First-principles data

1. monoclinic SbSeCl [P21/m]: EV93 m_h* (harmonic average over directions) 0.968 m_e